crystal; space group; functional; remark; maximum atomic magnetic moment μ_max [Bohr magnetons]; magnetisation μ_0M [T]; energy gain of the FM state over the most stable alternative spin configuration [meV per magnetic atom]
Cl4 Co1 Na2; #62; r2SCAN+rVV10; the magnetic order is undecided; 2.50; 0.00; 0.0